[PBE0-D3(BJ)/SMD//B3LYP-D4] aqueous reaction HOOCCOOH + Zn(OH)(OIn(OH)2(H2O))(H2O)2 → Zn(OH)(OC(O)(C(O)(OH)))(H2O)2 + In(OH)3(H2O), undissociated solutes at 1 mol L⁻¹ in pure water, no explicit solvent molecules (remark: checked against only a few measurements): ΔrG(25 °C) = -12.7 kJ mol⁻¹